| Formula | Theory | Remark | Harmonic specific heat at 100 K [J/g·K] | Harmonic specific heat at 150 K [J/g·K] | Harmonic specific heat at 200 K [J/g·K] | Harmonic specific heat at 250 K [J/g·K] | Harmonic specific heat at 300 K [J/g·K] | Harmonic specific heat at 400 K [J/g·K] |
|---|---|---|---|---|---|---|---|---|
| glassy B2O3–SiO2–CaO–Al2O3 (20.9 mol% B2O3, 39.2 mol% SiO2, 34.2 mol% CaO, 5.7 mol% Al2O3) | r²SCAN+rVV10 | a learned potential made the glass | 0.303 | 0.459 | 0.585 | 0.689 | 0.776 | 0.907 |